Simulation summary

* H2O adsorbed on Si(111), with one CH3 on each top Si atom, coverage 0.87 per nm², intact: r2SCAN+rVV10 total Bader charge summed over the adsorbate atoms, net of nuclear charge -0.01 e, vacuum energy level shift on adsorption -0.18 eV
* MoF3* on Mo(110): optB88-vdW//rev-vdW-DF2 (remark: the same calculation in rev-vdW-DF2 missed its lab check on binding energies; some starts fell apart, so it may be short-lived) harmonic free energy of adsorption at 10 Pa and 200 °C -2.83 eV, harmonic free energy of adsorption at 10 Pa and 300 °C -2.55 eV, harmonic free energy of adsorption at 10 Pa and 400 °C -2.27 eV